DFT results

Task: estimate the DFT-HSE06 result for a Cr interstitial defect ($\mathrm{Cr_{i}}$) in Si (elemental silicon) (charge +1, spin 5/2, about Td symmetry, nucleus: Cr with 10 Si at 2.47 to 2.76 Å, part of the defect and with the most spin) (remark: not checked against measurements).
Answer: quadrupole coupling eQVzz/h of ⁵³Cr 0.00 MHz

Task: estimate the PBEsol on HSE06 geometries result for a Cr-on-Si substitution ($\mathrm{Cr_{Si}}$) in alpha-quartz silicon dioxide (charge -1, spin 3/2, about C2 symmetry, nucleus: Cr with 4 O at 1.83 to 1.85 Å, part of the defect and with the most spin) (remark: not checked against measurements).
Answer: quadrupole coupling eQVzz/h of ⁵³Cr 32.8 MHz

Q: What does DFT-HSE06 give for a Cr-on-Si substitution ($\mathrm{Cr_{Si}}$) in 4H-carborundum (4H polytype, charge +1, spin 1/2, on the hexagonal site of Si, about C1 symmetry, nucleus: Cr with 4 C at 1.89 to 1.90 Å, part of the defect and with the most spin) (remark: not checked against measurements)?
A: The quadrupole coupling eQVzz/h of ⁵³Cr is -26.4 MHz and the field-gradient asymmetry η is 0.81.